Cu₂P, slab cut parallel to the (111) plane, about 12 Å thick, with Au for the outermost Cu / DFT (PBEsol) / mean NN distance 2.326 Å / z_max − z_min of the atomic positions 11.09 Å / shortest interatomic distance between a substituted site and the remainder of the film 2.354 Å
BaYb₂NiO₅ (100) (Immm, orthorhombic), 3.7 Å film / DFT (PBEsol) (remark: 4f moments left out) / total magnetic moment per atom 0.22 μ_B/atom